Q: What does r2SCAN give for V_Ga near the interface of HfO2 with the (110) face of GaAs (interface 2 (lower GaAs (110) vs HfO2), 3.3 Å into GaAs, site with 4 As bonds) (remark: one site in one model; shallow levels aren't counted; the defect moves or rebonds away from this site)?
A: The stable charge with the Fermi level at the VBM of GaAs is 1 e and the stable charge with the Fermi level at the CBM of GaAs is -3 e.

Task: estimate the r2SCAN+rVV10 result for a surface O atom (bonded to Hf, and to Ti of the adsorbate; accepting an H bond from O; level with the adsorbate-free surface's top heavy atom) beside the adsorbed product of the step O-Ti(OiPr)3* + H2O → O-Ti(OH)(OiPr)2* + iPrOH (earlier: Ti(OiPr)4 binds at O-H and loses OiPr as iPrOH) on HfO2(-111) (monoclinic, hydroxylated, 2.3 terminal OH nm⁻² + 2.3 bridging OH nm⁻²) (surface coverage 0.76 nm⁻²) (remark: the product may have lower forms).
Answer: bond length O-Hf 2.08 Å, bond length O-Ti (to the adsorbate) 1.77 Å and hydrogen-bond length from H to its acceptor (accepted from O) 1.99 Å

Q: What does rev-vdW-DF2 give for the reaction Rh(EtCp)(chd)* → Rh(cyclo[C(CHCH3)CHCHCHCH])(chd)* + H* on Rh(211) precovered with 7.3 CO per nm² (1.78 nm² cell, chd: 1,3-cyclohexadiene) (remark: this method missed its lab check on clean surfaces' barriers)?
A: The activation barrier from the adsorbed reactant is 0.70 eV and the energy of the transition state relative to the gas-phase reactant is -2.01 eV.

Task: estimate the HISS result for a substitutional phosphorus impurity at the oxygen site in β-gallium(III) oxide (C2/m) (3-coordinate O site, mean O–Ga bond length 1.91 Å, spin-only moments 0 μB (charge +3) and 1 μB (charge +2), charge +3 in a higher-lying local minimum) (remark: it has rearranged away from the named sites; one charge is never the lowest (negative U); such values missed their lab check).
Answer: relaxation energy (charge +3, from the geometry of charge +2) 2.71 eV

Q: What does B2GP-PLYP-D3(BJ)//ωB97X-D3(BJ) give for the gas-phase dissociative electron attachment e⁻ + TiPh(OMe)3 → Ti(OMe)3⁻ + Ph (remark: not checked against measurements)?
A: The thermochemical threshold energy at 0 K is 3.09 eV.

Task: estimate the transition-state theory on HSE06-D3(BJ)//r2SCAN+rVV10 with a ωB97M-V cluster correction result for the reaction O-H* + WF6 → O-WF5* + HF (first ligand exchange) on dried amorphous SiO2, with strained, exposed Si and 1.4 free OH per nm² (cell area 1.45 nm²) (remark: r2SCAN+rVV10 missed its lab check on barriers; one patch of a glass that a learned potential made).
Answer: log10 of the rate of crossing the barrier in s⁻¹ (from the gas at 1 Torr, per free site, 100 °C) -3.7, log10 of the rate of crossing the barrier in s⁻¹ (from the gas at 1 Torr, per free site, 200 °C) -2.8, log10 of the rate of crossing the barrier in s⁻¹ (from the gas at 1 Torr, per free site, 300 °C) -2.1 and log10 of the rate of crossing the barrier in s⁻¹ (from the gas at 1 Torr, per free site, 400 °C) -1.7

Q: What does PBEsol on HSE06 geometries give for a native carbon interstitial complexed with a silicon-on-carbon antisite defect in 4H-silicon carbide (4H polytype, charge +1, spin 1/2, on the quasi-cubic site of C, about Cs symmetry, nucleus: C with 1 C at 1.43 Å and 3 Si at 1.81 to 1.85 Å, 1.43 Å from the atom with the most spin) (remark: this charge is never the stable one)?
A: The isotropic ¹³C hyperfine coupling a is -9.03 MHz, the axial ¹³C hyperfine coupling b (A∥ = a + 2b) is 7.06 MHz and the net spin on the atom (in its Voronoi cell) is 0.068 electrons.

Task: estimate the transition-state theory on r2SCAN+rVV10 result for the reaction Si-O + H2S → Si-SH + H-O of one molecule with one Si-O bond in HfSiO4 in the amorphous state (d(Si–O) = 1.61 Å, site selected for a low-lying TS and product, Si attacked (4 O neighbours), O leaving (1 Si + 1 Hf, at 137° to the bond)) (remark: not checked against measurements; a learned potential made the glass; other bonds change too; may be several orders of magnitude too high; the search is unsure in glasses with a metal; the highest of 2 saddles; includes the molecule's move from another atom, where it may react more easily; the attacked bond doesn't fully break; a higher saddle may lie on the way; no tunnelling or back reaction).
Answer: log10 of the rate constant in s⁻¹ (once the molecule is beside the bond, 25 °C) 3.8

Task: estimate the ωB97M-V/SMD//B3LYP-D4 result for Si–O bond cleavage in water of the SiON model cluster Si(NH2)(OH)2–OSiH3 by F⁻ accompanied by NH4⁺ (1 M pre-complexed etchant, +3 explicit H2O, associative route) (remark: this method missed its lab check; the change with temperature is unreliable).
Answer: Gibbs energy barrier at 80 °C (largest rise from the reactants or any minimum reached first) 68.3 kJ/mol and log10 of the Eyring rate per bond in s⁻¹ (80 °C, 1 mol/L of preassociated etchant) 2.8

Task: estimate the r2SCAN+rVV10 result for the etch step (*Si)(*SiH)2Si• + Cl2(g) → (*Si)(*SiH)2SiCl + Cl(g) (the dangling bond taking Cl from Cl2) on Si(110) surface with each topmost Si atom bonded to one H atom (cell area 1.25 nm²) (remark: not checked against measurements; without the halogen atom's spin-orbit coupling).
Answer: adsorption energy before reaction (negative if bound) -0.25 eV

Task: estimate the r2SCAN result for interstitial H in amorphous Sn-Zn oxide (Sn:Zn = 1:2) (charge -1, as a hydroxyl whose O is bonded to Zn at 1.92 Å, Zn at 1.97 Å, with the next O 1.52 Å from H) (remark: a learned potential made the glass; this method's wavenumbers just missed their lab check).
Answer: harmonic O-H stretch wavenumber 2456 cm-1, O-H bond length 1.032 Å and Bader charge of H 0.62 e

Task: estimate the HSE06 result for a silicon dangling-bond site (two N and one O back-bonds) occupied by P, near the interface of a Si2N2O layer on Si(001) (within non-crystalline Si2N2O, 3.4 Å from interface no. 2) (remark: one site in one model).
Answer: net spin moment (charge state 0) 0.00 μB, length of the P atom's shortest bond, to O (charge state 0) 1.657 Å and intrinsic atomic orbital (IAO) charge of the P atom (charge state 0) 1.11 e

Task: estimate the B3LYP-D4/C-PCM result for the fourth transition state in the aqueous cleavage of the Si-O bond of Si(NH2)(OH)2-OSiH3 (a cluster model of silicon oxynitride) by two HF (3 further explicit waters, etchant at 1 mol/L, its parts already together, associative path; at this point: Si-O breaks).
Answer: Si-O distance (bond to the leaving group) 2.488 Å and magnitude of the imaginary frequency 82 cm-1

Q: What does r2SCAN give for oxygen vacancy (V_O) in the vicinity of the SiO2/Ge(001) interface (0.5 Å into the amorphous SiO2 from interface 1, total charge 0, reaction: Si-Ge + H2O → Si-OH + H-Ge) (remark: one path at one site in one model; may include a change elsewhere in the stack; not checked against measurements)?
A: The energy of the initial state relative to the neutral site alone and H2O in the gas is -0.42 eV and the energy of the final state relative to the neutral site alone and H2O in the gas is -0.72 eV.

Task: estimate the r2SCAN with half a core hole result for an O atom (of a hydroxyl; neighbours Ga at 1.85 Å (which has 4 O), Ga at 2.14 Å (5 O); H at 0.992 Å; 0.99 Å from the defect) at interstitial H (charge +1; as a hydroxyl; nearest metals Ga at 2.3 Å, Ga at 2.6 Å, In at 2.8 Å, In at 3.1 Å and In at 3.1 Å) in amorphous InGaZnO4 cooled from the melt at 3 K/ps (remark: such values missed their lab check; a learned potential made the glass).
Answer: shift of the onset of the O K-edge absorption (relative to the same atom without the defect) 1.30 eV and shift of the centroid of the O K-edge absorption (relative to the same atom without the defect) 1.07 eV

Q: What does ωB97M-V/C-PCM//B3LYP-D4 give for Si-Cl bond breaking on halogen-etched silicon with H2O as the attacking species (Si(SiH3)3-Cl cluster, aq.) (no further explicit waters, etchant at 1 mol/L, direct path with no adduct) (remark: this method missed its lab check)?
A: The Gibbs energy barrier at 25 °C (largest rise from the reactants or any minimum reached first) is 104.5 kJ/mol and the log10 of the Eyring rate per bond in s⁻¹ (25 °C, in pure water) is -5.5.

Q: What does TASK give for an O vacancy near the interface of amorphous ZrO2 on amorphous SiO2 (5.7 Å into the amorphous ZrO2 from interface 2, at a site bonded to 3 Zr) (remark: one site in one model; shallow levels aren't counted; a lower structure may be missing)?
A: The stable charge with the Fermi level at the VBM of amorphous ZrO2 is 2 e and the stable charge with the Fermi level at the CBM of amorphous ZrO2 is -2 e.

Q: What does RPBE//rev-vdW-DF2 give for HCOOH(a) → HCO(a) + OH(a) on bromine-precovered molybdenum (321) at 6.3 Br nm⁻² (supercell area of 1.11 nm²) (remark: not checked against measurements)?
A: The reaction energy (each species adsorbed separately) is -1.62 eV.

Q: What does rev-vdW-DF2 give for an ordered monolayer of the phosphonic acid C6H7O3P (R-PO(OH)2 → RPO3* + H2, R = phenyl) on bare (111)-oriented gold surface (molecular coverage 4.58 nm⁻², 2 per periodic cell) (remark: not checked against measurements; without the herringbone reconstruction)?
A: The reaction energy per molecule (from the uncoated surface and the gas, negative if favourable) is 0.86 eV, the reaction energy per area (from the uncoated surface and the gas, negative if favourable) is 3.9 eV/nm² and the work function of the uncoated surface is 5.48 eV.

Q: What does HSE06 ΔSCF on r2SCAN+rVV10 geometries give for a Si atom (bonded to 4 F, and to O of the surface) of intact adsorbed SiF4 on hydroxylated anatase TiO2(001) at a terminal OH coverage of 4.7 nm⁻² (surface coverage 0.78 nm⁻²) (remark: its lab check passed, but had no case like this; the real surface's full reconstruction is left out)?
A: The core-level Si 2p3/2 binding energy (from the vacuum level of the adsorbate-free surface, calibrated to one measured line) is 109.51 eV.

Task: estimate the r2SCAN+rVV10 result for a lone Pt adatom on stepped Al(111) at the B step (triangular microfacet) (remark: this method missed its lab check on barriers; the adatom is metastable, as it's lower once it enters or rearranges the surface).
Answer: hopping barrier on the upper terrace 0.116 eV, hopping barrier along the step's foot 0.570 eV, barrier for descending the step by a hop, from its upper edge 0.764 eV, Ehrlich-Schwoebel barrier by a hop (descent saddle less terrace saddle) 0.625 eV, barrier for descending the step by exchange, from its upper edge 0.066 eV and Ehrlich-Schwoebel barrier by exchange (descent saddle less terrace saddle) -0.073 eV

Q: What does r2SCAN+rVV10 give for 4L GaSe (AbbA/BccB/CbbC/BaaB) (site order: bottom to top, uppercase = anion) (remark: not checked against measurements)?
A: The interlayer binding energy (per interface) is 15.02 meV/Å², the electrostatic potential step (vacuum above minus below) is -34.8 mV and the out-of-plane 2D polarization (positive upward) is -0.308 pC/m.

Q: What does HSE06 give for a substitutional manganese impurity at the gallium site complexed with a substitutional aluminum impurity at the gallium site in gallium nitride (charge -1, spin 5/2, about C1 symmetry, nucleus: Al with 4 N at 1.85 to 1.91 Å, part of the defect, 3.18 Å from the atom with the most spin)?
A: The quadrupole coupling eQVzz/h of ²⁷Al is -3.97 MHz, the field-gradient asymmetry η is 0.31, the net spin on the atom (in its Voronoi cell) is 0.010 electrons, the net s spin on the atom (in its PAW sphere) is 0.001 electrons, the net p spin on the atom (in its PAW sphere) is 0.002 electrons and the net d spin on the atom (in its PAW sphere) is 0.002 electrons.

Q: What does optB88-vdW//rev-vdW-DF2 give for H transfer to the surface (SiH3Cl* → SiH2Cl* + H*) on the Si-terminated TaSi2(10-12) slab with a preadsorbed Br layer of 7.9 atoms nm⁻² (supercell area of 1.53 nm²) (remark: the same calculation in rev-vdW-DF2 missed its lab check on clean surfaces' barriers; the surface itself rearranges; an adsorbed state may be short-lived; the layer has a lower arrangement that the search missed; may include a further rebuilding of the surface)?
A: The activation barrier from the adsorbed reactant is 1.27 eV.

Q: What does ωB97M-V//ωB97X-D3(BJ) give for gaseous Mn(NH2)(CO)3 (name: amidotricarbonylmanganese)?
A: The change in the anion's energy on relaxing from the neutral's geometry is -0.32 eV.

Task: estimate the r2SCAN ΔSCF on r2SCAN+rVV10 geometries result for an O atom (bonded to C, and to Al of the surface; accepting an H bond from O) of intact adsorbed acetic acid on α-Al2O3 with a hydroxylated (1-102) facet carrying terminal OH at 4.1 nm⁻² and bridged OH at 4.1 nm⁻² (surface coverage 0.82 nm⁻²) (remark: not checked against measurements; a bond of the surface opens).
Answer: core-level O 1s binding-energy shift (relative to O bonded to C in gaseous AcOH) -1.72 eV, initial-state part of the O 1s shift (relative to O bonded to C in gaseous AcOH) -0.35 eV and final-state (screening) part of the O 1s shift (relative to O bonded to C in gaseous AcOH) -1.37 eV

Task: estimate the r2SCAN result for Mg and Ti co-doped wurtzite AlN (16.7% and 16.7% of cation sites, respectively) ((0001) film, -1% biaxial strain, Al32Mg8Ti8N48 SQS cell, homogeneous polarization switching via the h-BN-like structure) (remark: the same calculation in r2SCAN+rVV10 missed its lab check; real films switch at far lower fields).
Answer: intrinsic coercive field from the path's steepest slope (forward) 30.5 MV/cm and intrinsic coercive field from the path's steepest slope (backward) 29.7 MV/cm

Q: What does r2SCAN molecular dynamics give for one impact of a neutral 50 eV Ar atom on pristine (100) facet of MgO (incident along the normal, aimed at a point 0.1 Å from the highest Mg atom, on a line that passes 0.10 Å from Mg at the top and 0.09 Å from O 2.1 Å below the top, slab at 0 K, depths below the host's highest atom, negative above it) (remark: one trajectory, not a mean)?
A: The depth of the projectile (at 0.8 fs) is -4.02 Å, the depth of the projectile (at 5 fs) is -3.37 Å, the depth of the projectile (at 9.2 fs) is -2.72 Å, the depth of the projectile (at 13.4 fs) is -2.07 Å, the depth of the projectile (at 17.7 fs) is -1.43 Å and the depth of the projectile (at 20.8 fs) is -1.08 Å.

Task: estimate the HSE06 on r2SCAN+rVV10 geometries result for a 6-layer stack of WS2 in AbA BcB CaC AbA CaC AbA stacking (site order: bottom to top, uppercase = anion) (remark: not checked against measurements).
Answer: share of the conduction band minimum on layer 5 from the bottom 0.00 % and share of the conduction band minimum on layer 6 from the bottom 0.00 %

Task: estimate the harmonic transition-state theory on rev-vdW-DF2 result for the decomposition of surface-bound IrH(CO)4 to surface-bound Ir(CO)4 and H on Ir(111) with 7.8 coadsorbed O atoms per nm² (supercell area of 1.03 nm²) (remark: this method missed its lab check on clean surfaces' barriers; the layer rearranges into a higher form than its reference, and a lower one may exist; an adsorbed state may be short-lived; may be too fast, as any rise to the separated fragments isn't counted).
Answer: log10 of the forward rate constant in s⁻¹ (200 °C) 12.6, log10 of the forward rate constant in s⁻¹ (300 °C) 12.7 and log10 of the forward rate constant in s⁻¹ (400 °C) 12.7

Task: estimate the RPBE on PBEsol geometries result for mixed 1/2⟨111⟩ dislocation (character angle 71°) with an B interstitial in tantalum (Im-3m) (b = 1/2⟨111⟩, line direction ⟨111⟩, slip plane (110), defect spacing of 8.5 Å along the line) (remark: the same calculation in r2SCAN missed its lab check).
Answer: binding energy to the dislocation (positive if they attract) 0.89 eV

Task: estimate the HSE06-D3(BJ)//r2SCAN+rVV10 result for the reaction Sn* + 4 F* + DME(g) → Sn vacancy + SnF4(DME)(g) (DME = 1,2-dimethoxyethane) at a top Sn atom (originally bonded to 6 F) on (001) facet of SnF4 (1.65 nm² supercell) (remark: not checked against measurements).
Answer: overall reaction energy per atom removed 2.68 eV